Simulation summary

[r2SCAN+rVV10] P42/mnm MgF2(101) on P42/mnm CoF2(101): work of separation W_sep = 1.85 J m-2, shortest nearest-neighbor distance across the interface = 1.98 Å, interface dipole (ID) = -0.0975 eV
[r2SCAN+rVV10] I4/mmm Pt2Si(112) on R-3c AlF3(10-14), fit 3 (remark: this method failed a lab check: work of separation): work of separation W_sep = 0.369 J m-2
[r2SCAN+rVV10] tetragonal HgCdTe2(001) [zincblende (100)] deposited on trigonal SrMg2Sb2(10-11): work of separation W_sep = 0.507 J m-2, shortest nearest-neighbor distance across the interface = 2.81 Å, interface dipole (ID) = 0.787 eV
[r2SCAN+rVV10] Pmn21 Cu2MgSiS4(010) on P-3m1 BaMg2As2(0001): work of separation W_sep = 0.656 J m-2, shortest nearest-neighbor distance across the interface = 2.24 Å, interface dipole (ID) = 0.936 eV
[r2SCAN+rVV10] rhombohedral LaCuO3(01-12) deposited on cubic VFeSb(110) (remark: this method failed a lab check: work of separation): work of separation W_sep = 4.75 J m-2
[r2SCAN+rVV10] cubic LuIr2(111) deposited on rhombohedral InSe(0001) (remark: this method failed a lab check: work of separation): work of separation W_sep = 1.85 J m-2
[r2SCAN+rVV10] cubic PrPt2(110) deposited on cubic Pd(110), coincidence cell 3: work of separation W_sep = 4.16 J m-2, shortest nearest-neighbor distance across the interface = 2.72 Å, ΔΦ (PrPt2 relative to Pd) = -1.28 eV
[r2SCAN+rVV10] Fm-3m NiO(100) on P42/ncm AuBr(001): work of separation W_sep = 0.419 J m-2, shortest nearest-neighbor distance across the interface = 3.02 Å, interface dipole (ID) = 0.177 eV
[r2SCAN+rVV10] hexagonal Zn(10-10) deposited on orthorhombic YScO3(110) (remark: this method failed a lab check: work of separation): work of separation W_sep = 1.10 J m-2
[r2SCAN+rVV10] tetragonal CdSnAs2(101) deposited on tetragonal HfSiO4(100): work of separation W_sep = 0.566 J m-2, shortest nearest-neighbor distance across the interface = 2.38 Å, interface dipole (ID) = 0.0738 eV
[r2SCAN+rVV10] tetragonal Sn(110) deposited on hexagonal Mg(0001), coincidence cell 3: work of separation W_sep = 1.32 J m-2, shortest nearest-neighbor distance across the interface = 2.89 Å, ΔΦ (Sn relative to Mg) = 0.707 eV
[r2SCAN+rVV10] interface between Au(001) and MoN(10−11) (δ-MoN structure): work of separation W_sep = 2.41 J m-2, adhesion energy Wad (capped at twice the metal's surface energy) = 2.41 J m-2, contact angle θ = 43.4 deg, separation between the metal and substrate slabs = 2.15 Å
[r2SCAN+rVV10] rhombohedral NaInSe2(01-12) deposited on tetragonal Sm2O2Te(102), coincidence cell 2: work of separation W_sep = 0.539 J m-2, shortest nearest-neighbor distance across the interface = 2.99 Å, interface dipole (ID) = 1.13 eV
[r2SCAN+rVV10] rhombohedral MoS2(0001) deposited on tetragonal CuInS2(101): work of separation W_sep = 0.257 J m-2, shortest nearest-neighbor distance across the interface = 2.30 Å, interface dipole (ID) = -0.211 eV
[r2SCAN+rVV10] hexagonal Cr2AlC(0001) deposited on cubic ScAl3(111): work of separation W_sep = 4.73 J m-2, shortest nearest-neighbor distance across the interface = 2.64 Å, ΔΦ (Cr2AlC relative to ScAl3) = 0.316 eV
[r2SCAN+rVV10] orthorhombic DyCl3(001) deposited on cubic BaSnO3(100): work of separation W_sep = 0.270 J m-2, shortest nearest-neighbor distance across the interface = 2.86 Å, interface dipole (ID) = -0.315 eV